Calculated properties

1. (111) Cu2GeSb2S6 surface [P-42m]: r2SCAN+rVV10 (remark: may be polar) E_surf 0.39 J/m²
2. WTc3C2 [P-6m2], (10-10) surface: r2SCAN E_surf 3.24 J/m²
3. (105) Mn2FeS3 surface [I4/mmm]: r2SCAN (remark: may be polar) E_surf 0.87 J/m²
4. (111) CuMn4GaSe8 surface [F-43m]: r2SCAN E_surf 0.47 J/m²
5. (331) rocksalt cadmium telluride surface [Fm-3m]: r2SCAN+rVV10 E_surf 0.42 J/m²
6. CoPd3Ge2 [P-62m], (20-21) surface: r2SCAN E_surf 1.46 J/m²
7. lithium titanium phosphate (LiTi2(PO4)3) [R-3c], (01-12) surface: r2SCAN (remark: may be polar) E_surf 0.90 J/m²
8. (311) rocksalt magnesium polonide surface: r2SCAN E_surf 0.33 J/m²